Calculated properties

Crystal, Space group, Theory, Result
ferroelectric LiO3Ta, -, "the study of doping limits (r²SCAN, against HSE06's band edges)", n-type pinning energy below the CBM 0.33 eV; p-type pinning energy relative to the VBM 2.09 eV
Ga4GeSb2S, I-42m, "the study of doping limits (r²SCAN+rVV10, against HSE06's band edges)", n-type pinning energy below the CBM 0.47 eV; p-type pinning energy relative to the VBM 0.22 eV
rhombohedral CSeY2, R-3m, "the study of doping limits (r²SCAN+rVV10, against HSE06's band edges)", "n-type pinning energy below the CBM -1.57 eV; p-type pinning energy relative to the VBM 0.28 eV; max(n-type doping limit below CBM, p-type doping limit above VBM) 0.28 eV"
Cu2O, Pn-3m, "the study of doping limits (r²SCAN, against HSE06's band edges)", n-type pinning energy below the CBM 0.498 eV; p-type pinning energy relative to the VBM -0.87 eV
Li2B2Se5, C2/c, "the study of doping limits (r²SCAN+rVV10, against HSE06's band edges)", "n-type pinning energy below the CBM 1.13 eV; p-type pinning energy relative to the VBM 0.03 eV; max(n-type doping limit below CBM, p-type doping limit above VBM) 1.13 eV"
monoclinic AuBiS2, P2_1/m, "the study of doping limits (r²SCAN+rVV10, against HSE06's band edges)", "n-type pinning energy below the CBM 0.43 eV; p-type pinning energy relative to the VBM 0.45 eV; max(n-type doping limit below CBM, p-type doping limit above VBM) 0.45 eV"
tetragonal BiLaOTe2, P4/nmm, "the study of doping limits (r²SCAN+rVV10, against HSE06's band edges)", n-type pinning energy below the CBM -0.16 eV
alpha-Al2S4Zn, -, "the study of doping limits (r²SCAN, against HSE06's band edges)", "n-type pinning energy below the CBM 0.35 eV; p-type pinning energy relative to the VBM 1.08 eV; max(n-type doping limit below CBM, p-type doping limit above VBM) 1.08 eV"
orthorhombic Ga10O19Si2, Cmc2_1, "the study of doping limits (r²SCAN, against HSE06's band edges)", n-type pinning energy below the CBM 1.03 eV
orthorhombic CaMgP2Sr, Cmc2_1, "the study of doping limits (r²SCAN, against HSE06's band edges)", n-type pinning energy below the CBM -0.386 eV; p-type pinning energy relative to the VBM 0.09 eV
monoclinic Cd2Cu10Hg3S20Sn5, C2, "the study of doping limits (r²SCAN, against HSE06's band edges)", n-type pinning energy below the CBM 0.10 eV; p-type pinning energy relative to the VBM 0.19 eV
rhombohedral BaCs2O6P2, R-3m, "the study of doping limits (r²SCAN, against HSE06's band edges)", n-type pinning energy below the CBM 2.69 eV